| Crystal | Symmetry | Case | Method | Remark | Substitution energy [eV] |
|---|---|---|---|---|---|
| TaCr2 | Fd-3m | Mg substituting for Ta, 1 in 8 | MS1 | doubtful: it includes the strain energy of another functional's geometry | 1.13 |
| SnSi5C3Ge3 | Pmm2 | P substituting for C (site 1 of 3), sublattice concentration 1/12 | HSE06 | doubtful: it includes the strain energy of another functional's geometry | -0.82 |
| fergusonite yttrium orthoniobate | C2/c | Bi substituting for Y, sublattice concentration 1/4 | PBEsol | - | 6.54 |
| AgGaTe2 | I-42d | Hg substituting for Ga, 1 in 8 | r²SCAN+SOC | doubtful: it includes the strain energy of another functional's geometry | 0.93 |
| AuGa | Pnma | Ni substituting for Au, sublattice concentration 1/16 | HSE06 | - | -0.26 |
| YNi4Zn8 | C2/m | Pt substituting for Ni, sublattice concentration 1/8 | HSE06 | - | -1.20 |
| InGa3P2Sb2 | P-4m2 | B substituting for Ga (next to 4 Sb), 1 in 12 | GAM | - | 1.81 |
| Sr2CaAu2 | P4/mbm | Cd substituting for Ca, sublattice concentration 1/6 | LDA | doubtful: it includes the strain energy of another functional's geometry | 0.15 |
| Sc4As3Te | Cmmm | Lu substituting for Sc (next to 5 As and 1 Te), 1 in 16 | PBEsol | - | -0.06 |
| SrTa4O11 | P6_322 | Cr substituting for Ta (site 1 of 2), sublattice concentration 1/8 | PBEsol | - | 5.23 |
| CsCl-type CaHg | - | Ag substituting for Hg, sublattice concentration 1/16 | SevenNet-0 (machine-learned potential) | - | 0.40 |
| Bi3InSe6 | Cm | Si substituting for Bi (site 1 of 3), 1 in 9 | r²SCAN-L | doubtful: it includes the strain energy of another functional's geometry | 0.95 |
| stannite Cu2HgSiTe4 | I-42m | Ga substituting for Cu, 1 in 8 | PBEsol | doubtful | 0.98 |
| Sr2Rh2Ga3 | C2/m | Ru substituting for Rh, 1 in 8 | r2SCAN | - | 1.05 |
| Al2AsSb | R-3m | Sn substituting for Sb, 1 in 13 | PBEsol | - | 0.17 |
| Fe4CoPt3 | C2/m | Ag substituting for Pt (next to 4 Co and 8 Fe), sublattice concentration 1/12 | optB86b-vdW | doubtful: it includes the strain energy of another functional's geometry | 1.51 |
| Y2Pt3CuGa4 | C222 | Hf substituting for Y, sublattice concentration 1/6 | PBEsol | - | 1.52 |
| TiCu2Al | Fm-3m | Zn substituting for Al, 1 in 8 | r2SCAN | - | 0.44 |
| HfV8Mo3 | P3m1 | Ta substituting for V (site 4 of 4), 1 in 24 | r2SCAN | - | 0.59 |
| CaYAgCu | F-43m | Zn substituting for Ag, sublattice concentration 1/8 | PET-OMat-S (machine-learned potential) | - | 0.04 |
| minium (trilead tetraoxide) | - | Ge substituting for Pb (3-fold site), sublattice concentration 1/12 | HSE06 | - | -0.03 |
| Ni4AgIn | F-43m | Au substituting for Ni, sublattice concentration 1/16 | PBEsol | not the ground state; doubtful | 0.30 |
| β-distrontium silicate | - | Ru substituting for Sr (17-fold site), sublattice concentration 1/8 | r2SCAN | - | 8.02 |
| La6GeTe3S2 | C2/m | Se substituting for Te (site 2 of 2), sublattice concentration 1/9 | r2SCAN | - | -0.68 |